[r²SCAN] monoclinic bismuth dioxide(001) in C2/c, 6.6 Å thick film: mean nearest-neighbor separation = 2.101 angstrom, slab thickness d between the centres of the outermost atoms = 5.359 angstrom, closest atom–atom distance = 2.020 angstrom
[r²SCAN] cubic RuRhAlSi(110) in F-43m, 6.2 Å thick film: mean nearest-neighbor separation = 2.495 angstrom, slab thickness d between the centres of the outermost atoms = 4.478 angstrom, closest atom–atom distance = 2.466 angstrom
[r²SCAN] tetragonal TaRh5Ga4(110) in P4/mmm, 8.3 Å thick film: mean nearest-neighbor separation = 2.567 angstrom, slab thickness d between the centres of the outermost atoms = 6.650 angstrom, closest atom–atom distance = 2.500 angstrom
[HSE06] orthorhombic mercury sulfide(100) in Pmmn, 4.2 Å thick film: mean nearest-neighbor separation = 2.410 angstrom, slab thickness d between the centres of the outermost atoms = 2.411 angstrom, closest atom–atom distance = 2.402 angstrom
[r²SCAN] monoclinic TiNb4(001) in C2/m, 8.3 Å thick film: mean nearest-neighbor separation = 2.662 angstrom, slab thickness d between the centres of the outermost atoms = 7.368 angstrom, closest atom–atom distance = 2.486 angstrom
[r²SCAN] CoNi in R-3m, (10-11) surface, 8.5 Å film: mean nearest-neighbor separation = 2.404 angstrom, slab thickness d between the centres of the outermost atoms = 7.775 angstrom, closest atom–atom distance = 2.386 angstrom
[r²SCAN] orthorhombic ScAu2Si(110) in Cmcm, 11.1 Å thick film: mean nearest-neighbor separation = 2.584 angstrom, slab thickness d between the centres of the outermost atoms = 9.779 angstrom, closest atom–atom distance = 2.462 angstrom
[r²SCAN] cubic TiVMoPt(110) in F-43m, 4.3 Å thick film: mean nearest-neighbor separation = 2.488 angstrom, slab thickness d between the centres of the outermost atoms = 2.275 angstrom, closest atom–atom distance = 2.454 angstrom
[r²SCAN] monoclinic Y6N5F(010) in C2/m, 15.5 Å thick film: mean nearest-neighbor separation = 2.329 angstrom, slab thickness d between the centres of the outermost atoms = 14.33 angstrom, closest atom–atom distance = 2.218 angstrom
[HSE06] rhombohedral HgZn3S3Se(11-20) in R3m, 7.8 Å thick film: mean nearest-neighbor separation = 2.334 angstrom, slab thickness d between the centres of the outermost atoms = 6.711 angstrom, closest atom–atom distance = 2.265 angstrom
[GGA-PBEsol] trigonal TbAl2Ge2(11-20) in P-3m1, 8.4 Å thick film: mean nearest-neighbor separation = 2.600 angstrom, slab thickness d between the centres of the outermost atoms = 6.710 angstrom, closest atom–atom distance = 2.522 angstrom
[r²SCAN] tetragonal Ti2IrSi2(100) in P4/mbm, 12.2 Å thick film: mean nearest-neighbor separation = 2.471 angstrom, slab thickness d between the centres of the outermost atoms = 11.17 angstrom, closest atom–atom distance = 2.336 angstrom
[GGA-PBEsol] monoclinic BaTiV2O8(110) in C2/m, 14.1 Å thick film: mean nearest-neighbor separation = 1.769 angstrom, slab thickness d between the centres of the outermost atoms = 12.64 angstrom, closest atom–atom distance = 1.621 angstrom
[r²SCAN] PtIn5 in I4/mcm, (110) surface, 7.0 Å film: mean nearest-neighbor separation = 2.827 angstrom, slab thickness d between the centres of the outermost atoms = 5.493 angstrom, closest atom–atom distance = 2.780 angstrom
[HSE06] monoclinic Hg3ZnS4(010) in Cm, 6.1 Å thick film: mean nearest-neighbor separation = 2.401 angstrom, slab thickness d between the centres of the outermost atoms = 4.468 angstrom, closest atom–atom distance = 2.275 angstrom
[GGA-PBEsol] Mn3Ga4 in R-3m, (0001) surface, 13.0 Å film: mean nearest-neighbor separation = 2.468 angstrom, slab thickness d between the centres of the outermost atoms = 11.43 angstrom, closest atom–atom distance = 2.420 angstrom
[r²SCAN] tetragonal Ba2La4As3N2(101) in I4/mmm, 9.5 Å thick film: mean nearest-neighbor separation = 2.639 angstrom, slab thickness d between the centres of the outermost atoms = 8.992 angstrom, closest atom–atom distance = 2.216 angstrom
[r²SCAN+D3(BJ)] monoclinic Ga4TeSe2S in Pm: mean nearest-neighbor separation = 2.428 angstrom, unit-cell edge length a = 6.540 angstrom, cell parameter along the b axis = 3.797 angstrom, c = 8.492 angstrom, β (conventional cell) = 104.9 degrees, mean bond length at the Ga site for 4-fold coordination = 2.466 angstrom
[r²SCAN] cubic IrNiSi(110) in F-43m, 7.7 Å thick film: mean nearest-neighbor separation = 2.330 angstrom, slab thickness d between the centres of the outermost atoms = 5.775 angstrom, closest atom–atom distance = 2.312 angstrom
[r²SCAN] tetragonal Cs2IrFCl5(100) in I4mm, 3.6 Å thick film: mean nearest-neighbor separation = 2.488 angstrom, slab thickness d between the centres of the outermost atoms = 3.328 angstrom, closest atom–atom distance = 1.945 angstrom
[HSE06] monoclinic InGa4As4Sb(010) in Cm, 4.1 Å thick film: mean nearest-neighbor separation = 2.447 angstrom, slab thickness d between the centres of the outermost atoms = 2.869 angstrom, closest atom–atom distance = 2.398 angstrom
[r²SCAN+D3(BJ)] monoclinic Hf2TaS3Te3 in Cm, ultrathin sheet, 2-layer-thick film: mean nearest-neighbor separation = 2.605 angstrom, vertical height h between the lowest and highest atoms = 10.49 angstrom, mean interlayer spacing ⟨d⟩ = 6.659 angstrom
[GGA-PBEsol] trigonal Co2NiCu3(11-20) in P3m1, 7.4 Å thick film: mean nearest-neighbor separation = 2.376 angstrom, slab thickness d between the centres of the outermost atoms = 6.158 angstrom, closest atom–atom distance = 2.283 angstrom
[r²SCAN] cubic BaZn(110) in Pm-3m, 5.6 Å thick film: mean nearest-neighbor separation = 3.253 angstrom, slab thickness d between the centres of the outermost atoms = 3.047 angstrom, closest atom–atom distance = 3.253 angstrom
[r²SCAN] Zr6N5 in C2/m, (110) surface, 9.3 Å film: mean nearest-neighbor separation = 2.167 angstrom, slab thickness d between the centres of the outermost atoms = 8.257 angstrom, closest atom–atom distance = 2.076 angstrom
[HSE06] K2AuAgO4 in Amm2, (010) surface, 10.7 Å film: mean nearest-neighbor separation = 2.144 angstrom, slab thickness d between the centres of the outermost atoms = 8.580 angstrom, closest atom–atom distance = 1.976 angstrom
[r²SCAN] HfVS2TeSe, ultrathin sheet: mean nearest-neighbor separation = 2.521 angstrom, vertical height h between the lowest and highest atoms = 3.852 angstrom, unit-cell edge length a = 7.153 angstrom, cell parameter along the b axis = 12.38 angstrom, mean bond length at the Te site for 3-fold coordination = 2.824 angstrom, mean bond length at the Se site for 3-fold coordination = 2.615 angstrom
[r²SCAN+rVV10] monoclinic PdTa2Te6 in C2/m, ultrathin sheet, 2-layer-thick film: mean nearest-neighbor separation = 2.715 angstrom, vertical height h between the lowest and highest atoms = 10.96 angstrom, mean interlayer spacing ⟨d⟩ = 6.780 angstrom
[r²SCAN] tetragonal Ta4VMn5(101) in P4/mmm, 11.7 Å thick film: mean nearest-neighbor separation = 2.494 angstrom, slab thickness d between the centres of the outermost atoms = 11.08 angstrom, closest atom–atom distance = 2.257 angstrom
[r²SCAN] orthorhombic La4As2TeS(110) in Imma, 12.2 Å thick film: mean nearest-neighbor separation = 2.983 angstrom, slab thickness d between the centres of the outermost atoms = 10.01 angstrom, closest atom–atom distance = 2.848 angstrom
[GGA-PBEsol] Y2O3, (001) film, about 13 Å thick, with Gd for the outermost Y: mean nearest-neighbor separation = 2.211 angstrom, vertical height h between the lowest and highest atoms = 11.34 angstrom, separation between a replacement atom and the closest atom in the rest of the thin film = 2.108 angstrom
[r²SCAN+rVV10] NiBi2F8 in C2/m, sheet, 2 layers (remark: not the ground state): mean nearest-neighbor separation = 2.153 angstrom, vertical height h between the lowest and highest atoms = 6.629 angstrom, mean interlayer spacing ⟨d⟩ = 4.020 angstrom